DFT results

Experimentally, BeF2 (quartz type, P3121) has a formation enthalpy of -1026.8 kJ/mol (298 K). With PET-MAD-S 1.6 (machine-learned potential), we obtain for BeF2 (space group Fm-3m) a formation enthalpy of -2.6 eV atom⁻¹. With MACE-MPA-0 (machine-learned potential), we obtain for HfZrNbN3 (space group I4mm) a formation enthalpy of -1.5 eV atom⁻¹. Calculations on hexagonal VTa2N3 (space group P-6) with PBEsol yield a formation enthalpy of -1.2 eV atom⁻¹. With AM05, we obtain for half-Heusler SnNiTh a formation enthalpy of -0.7 eV atom⁻¹. Calculations on orthorhombic TaTiSi2 (space group Pmm2) with PBEsol yield a formation enthalpy of -0.5 eV atom⁻¹. With PET-OMat-S (machine-learned potential), we obtain for orthorhombic Zn4CdSSe4 (space group Imm2) a formation enthalpy of -0.7 eV atom⁻¹. With PBEsol, we obtain for orthorhombic Ti2VNbSi4 (space group Pmmm) a formation enthalpy of -0.5 eV atom⁻¹. With PBEsol, we obtain for cubic ordered CaTe0.75Se0.25 (space group Pm-3m) a formation enthalpy of -1.7 eV atom⁻¹.